Crystal & Space group & Case & Theory & Surface energy [J/m2] \\
\hline
Ag$_{2}$HgSiO$_{4}$ & Fmm2, No. 42 & (010) face & r2SCAN & 0.44 \\